First-principles data

Within DFT (r2SCAN), the (111) surface of YNiCu in Pmma (no spin) is found to have a γ_surf of 1.3 J m-2.